DFT-r2SCAN predicts that In-doped layered hexagonal AlN (16.7% of cation sites, layers held flat) (epitaxial constraint: wurtzite-phase (0001), biaxial strain -1%, single quasirandom configuration, Al40In8N48) (remark: not checked against measurements) has a lattice constant a of 3.145 Å and a lattice constant c of 4.816 Å.

DFT-r2SCAN gives wurtzite-type AlN with magnesium substituted on 8.33% and hafnium on 8.33% of the cation sites ((0001) film, in-plane biaxial strain -3%, a single quasi-random Al40Mg4Hf4N48 configuration) (remark: not checked against measurements) a lattice constant a of 3.080 Å and a lattice constant c of 5.112 Å.

DFT-PBEsol gives wurtzite-type GaN with magnesium substituted on 12.5% and germanium on 12.5% of the cation sites (fully relaxed Ga36Mg6Ge6N48 supercell, one special quasi-random structure) (remark: not checked against measurements) a lattice constant a of 3.200 Å and a lattice constant c of 5.195 Å.

DFT (LDA) predicts that (Nd, Ta) co-doped rutile TiO2 with 1 Nd and 1 Ta on Ti sites in 8 formula units (lowest-energy configuration in the search, zero-stress geometry, symmetry P1, a ≤ b along the parent rutile axes) (remark: not checked against measurements; functionals give different forms of the rutile cell) has a lattice constant a of 4.642 Å, a lattice constant b of 4.692 Å, a lattice constant c of 3.034 Å, a volume per formula unit of 33.02 Å³ and a largest deviation of a cell angle from 90° of 1.9 degrees.

When Rh2As (Fm-3m) is measured, a = 5.678 Å (α, anti-CaF2 type (C1)). RPBE gives cubic Rh2As (#225) a lattice constant a of 5.773 Å.

r2SCAN+rVV10 gives rs-AlN doped with 4.17 cation% Ti and 4.17 anion% C (fully relaxed Al46Ti2C2N46 supercell, one special quasi-random structure) (remark: not checked against measurements) a lattice constant a of 4.054 Å.

DFT-PBEsol predicts that polar orthorhombic (Pca21) HfO2 with Y on 6.25% of the cation sites and compensating vacancies on 1.56% of the O sites ((111) film at +1% biaxial strain, one quasi-random Hf30Y2O63 cell) (remark: not checked against measurements) has a lattice constant a of 5.259 Å, a lattice constant b of 5.054 Å and a lattice constant c of 5.091 Å.

r2SCAN+rVV10 gives the polar Pca2₁ phase of HfO2 with 3.12 cat.% Ba and compensating vacancies on 1.56% of O sites ((001) film, in-plane biaxial strain 0%, a single quasi-random Hf31BaO63 configuration) (remark: not checked against measurements) a lattice constant a of 5.253 Å, a lattice constant b of 5.019 Å and a lattice constant c of 5.071 Å.

In experiments on AuMg3 (P63/mmc), a = 4.64, c = 8.46 Å (DO18). DFT-r2SCAN gives hexagonal AuMg3 (#194) a lattice constant a of 4.672 Å and a lattice constant c of 8.469 Å.

DFT-PBEsol gives a rutile TiO2/GeO2 (100) superlattice (1 and 1 cation planes in turn, stress-free, space group Cmmm, the ideal rutile cell's axes) (remark: not checked against measurements) a lattice constant a of 4.536 Å, a lattice constant b of 4.536 Å, a lattice constant c of 2.890 Å, a volume per formula unit of 29.73 Å³ and a largest deviation of a cell angle from 90° of 0.2 degrees.

r2SCAN+rVV10 gives rutile TiO2 with 2 Al for Ti and 1 O vacancy in 8 formula units (lowest arrangement found, (100) film at +1% biaxial strain, space group P1, the ideal rutile cell's axes) (remark: not checked against measurements) a lattice constant a of 4.482 Å, a lattice constant b of 4.580 Å, a lattice constant c of 2.984 Å, a volume per formula unit of 30.60 Å³ and a largest deviation of a cell angle from 90° of 1.8 degrees.

DFT (LDA) predicts that the perovskite phase of CaTiO3 ((001) thin film at a biaxial misfit strain of 0%, Pnma symmetry, a ≤ b in pseudocubic notation) (remark: not checked against measurements) has a lattice constant a of 3.767 Å, a lattice constant b of 3.767 Å, a lattice constant c of 3.771 Å, a volume per formula unit of 53.49 Å³, a mean bond angle at the anions that join octahedra of 153.0 degrees and a largest deviation of a cell angle from 90° of 1.2 degrees.

DFT-r2SCAN gives layered hexagonal (held flat) AlN with B on 4.17% of the cation sites (clamped to the wurtzite phase's (0001) plane at 0% biaxial strain, one quasi-random Al46B2N48 cell) (remark: not checked against measurements) a lattice constant a of 3.086 Å and a lattice constant c of 4.505 Å.

DFT-PBEsol predicts that the polar Pca2₁ phase of HfO2 with 3.12 cat.% Sr and compensating vacancies on 1.56% of O sites ((001) film, in-plane biaxial strain +2%, a single quasi-random Hf31SrO63 configuration) (remark: not checked against measurements) has a lattice constant a of 5.345 Å, a lattice constant b of 5.123 Å and a lattice constant c of 5.007 Å.

r2SCAN+rVV10 gives the polar Pca2₁ phase of HfO2 with 3.12 cat.% Ca and compensating vacancies on 1.56% of O sites ((001) film, in-plane biaxial strain +2%, a single quasi-random Hf31CaO63 configuration) (remark: not checked against measurements) a lattice constant a of 5.340 Å, a lattice constant b of 5.122 Å and a lattice constant c of 5.006 Å.

DFT (LDA) gives perovskite SrTiO3:Ca (4 Ca_Sr per 8 f.u.) ((111)-oriented film, 0% biaxial epitaxial strain, one SQS supercell, P1 symmetry, a_pc ≤ b_pc ≤ c_pc) (remark: not checked against measurements) a lattice constant a of 3.811 Å, a lattice constant b of 3.814 Å, a lattice constant c of 3.842 Å and a volume per formula unit of 55.84 Å³.

In experiments on CuAl2 (I4/mcm), a = 6.07, c = 4.87 Å (θ). DFT-r2SCAN predicts that CuAl2 (I4/mcm) has a lattice constant a of 6.001 Å and a lattice constant c of 4.801 Å.

In experiments on RhB (P63/mmc), a = 3.309, c = 4.224 Å (hexagonal). DFT-PBEsol gives anti-NiAs-type rhodium monoboride a lattice constant a of 3.3562 Å and a lattice constant c of 4.085 Å.

DFT-PBEsol predicts that the polar Pca2₁ phase of HfO2 with 9.38 cat.% Zn and compensating vacancies on 4.69% of O sites (fully relaxed Hf29Zn3O61 supercell, one special quasi-random structure) (remark: not checked against measurements) has a lattice constant a of 5.186 Å, a lattice constant b of 5.017 Å and a lattice constant c of 5.050 Å.

DFT (LDA) gives polar orthorhombic (Pca21) ZrO2 with Gd on 12.5% of the cation sites and compensating vacancies on 3.12% of the O sites ((001) film at 0% biaxial strain, one quasi-random Zr28Gd4O62 cell) (remark: not checked against measurements; a more distorted form of the stress-free polar phase is lower) a lattice constant a of 5.228 Å, a lattice constant b of 5.064 Å and a lattice constant c of 5.115 Å.

Measurements on Ir3Ti (Pm-3m) find a = 3.847 Å (L1_2). DFT-PBEsol predicts that L12 Ir3Ti (#221) has a lattice constant a of 3.8331 Å.

DFT-r2SCAN predicts that wurtzite AlN with Mg on 25% of the cation sites and Ta on 12.5% of the cation sites ((0001) film at +3% biaxial strain, one quasi-random Al30Mg12Ta6N48 cell) (remark: not checked against measurements) has a lattice constant a of 3.318 Å and a lattice constant c of 4.891 Å.

DFT-r2SCAN gives Ca-Zr co-doped h-BN-like Al0.75Sc0.25N (4.17% Ca, 4.17% Zr of cation sites), constrained to be planar (fully relaxed Al32Sc12Zr2Ca2N48 supercell, one special quasi-random structure) (remark: not checked against measurements) a lattice constant a of 3.449 Å and a lattice constant c of 4.319 Å.

r2SCAN+rVV10 gives layered hexagonal (held flat) Al0.83Sc0.17N with La on 8.33% of the cation sites (stress-free, one quasi-random Al36Sc8La4N48 cell) (remark: not checked against measurements) a lattice constant a of 3.451 Å and a lattice constant c of 4.347 Å.